Simulation summary

formula; space group; method; bulk elastic modulus [GPa]
TaCu; #12; PET-OMat-S (machine-learned potential); 180